1. ordered Mg₀.₂₅Hg₀.₁₂₅Zn₀.₆₂₅S in P3m1: PBEsol+D3(BJ) average electron effective mass 0.20 mₑ
2. InAl₅As₃Sb₃ in P3m1: DFT-LDA (remark: doubtful: the gap is so narrow that the bands may be inverted) average electron effective mass 0.06 mₑ
3. Y3GaO6 in R3: GGA-PBEsol average electron effective mass 0.44 mₑ
4. CdSnGeO₅ in C2/c: GGA-PBEsol average electron effective mass 0.24 mₑ
5. KBrF₂ in R3̄m: GGA-PBEsol average electron effective mass 1.05 mₑ
6. ordered Mg₀.₂₅Cd₀.₂₅Hg₀.₅Se in Pm: r2SCAN meta-GGA average electron effective mass 0.07 mₑ
7. ordered K₀.₅Na₀.₅CuTe in P3̄m1: HLE17 average electron effective mass 0.17 mₑ
8. KLaSe2 in P-3m1: GGA-PBEsol average electron effective mass 0.79 mₑ
9. LiScSeTe in R3m: r2SCAN meta-GGA average electron effective mass 0.54 mₑ
10. HfRuIrAl in F4̄3m: HSE06 hybrid DFT (remark: doubtful) average electron effective mass 0.23 mₑ
11. PtSnSe in Pca2₁: GGA-PBEsol (remark: doubtful: the gap is so narrow that the bands may be inverted) average electron effective mass 0.15 mₑ
12. KNaCdSnS₄ in I4̄: GGA-PBEsol average electron effective mass 0.28 mₑ
13. CsAg₂YCl₆ in R3̄: r2SCAN meta-GGA average electron effective mass 0.52 mₑ
14. ordered Hf₀.₅Ti₀.₅SiC₂ in P3m1: r2SCAN+D3(BJ) average electron effective mass 0.60 mₑ
15. ordered Mg₀.₂Cd₀.₈S₀.₆Te₀.₄ in R3m: r2SCAN meta-GGA average electron effective mass 0.16 mₑ
16. ScAl₂N₃ in I4̄m2: GGA-PBEsol average electron effective mass 0.46 mₑ
17. CsTlI₂ in R3m: DFT-LDA average electron effective mass 0.34 mₑ
18. ordered Cs₂CdSe₁.₅S₀.₅ in Cm: r2SCAN+D3(BJ)-ATM average electron effective mass 0.29 mₑ
19. ordered Cd₀.₈Zn₀.₂Se in I4̄m2: r2SCAN meta-GGA average electron effective mass 0.10 mₑ
20. Al₂SiTe in I4̄2d: DFT-LDA (remark: doubtful) average electron effective mass 0.33 mₑ
21. Na2InGaTe4 in I-4: r2SCAN meta-GGA average electron effective mass 0.24 mₑ
22. Ca3Sn2PbTe6 in C2/m: DFT-LDA average electron effective mass 0.09 mₑ
23. YSi2TaO8 in I-4m2: GGA-PBEsol average electron effective mass 1.87 mₑ
24. ordered Sn₀.₅GeSi₁.₅N₄ in R3̄m: r2SCAN meta-GGA average electron effective mass 0.28 mₑ
25. Ba2AlTaO6 in Fm-3m: r2SCAN meta-GGA average electron effective mass 0.92 mₑ
26. Na₂LiS₃ in Cm: AK13 (remark: doubtful) average electron effective mass 2.23 mₑ
27. ordered Hf₀.₅Zr₀.₅CoAs in P4̄m2: BEEF-vdW (remark: doubtful) average electron effective mass 0.52 mₑ
28. BaSrIrNiO₆ in F4̄3m: TPSS (remark: doubtful) average electron effective mass 5.30 mₑ
29. BaSBr in Immm: r2SCAN meta-GGA average electron effective mass 0.87 mₑ
30. PdIn₂F₆ in Fm3̄m: TASK average electron effective mass 2.96 mₑ
31. HfPt₂S₃Se₃ in P3m1: r2SCAN+D3(BJ) average electron effective mass 0.42 mₑ
32. BeHgS₂ in Pmc2₁: SCAN+rVV10 average electron effective mass 0.21 mₑ